Crystal & Symmetry & Method & Average distance from the Rh site to its 13 nearest neighbors [Å] \\
\hline
RhSi & P21/c & r²SCAN & 2.720 \\